PBEsol run on marcasite-type RuAs₂ finished: shear modulus (Hill average) = 114.9 GPa, Young's modulus (Hill average) = 281.3 GPa
PET-OMAD-S (machine-learned potential) run on In2NAs (space group P-4m2), on the lattice of In2NP finished: shear modulus (Hill average) = 29.33 GPa, Young's modulus (Hill average) = 80.59 GPa, elastic constant C11 = 170.8 GPa, elastic constant C12 = 60.69 GPa, elastic constant C13 = 90.44 GPa, elastic constant C33 = 134.4 GPa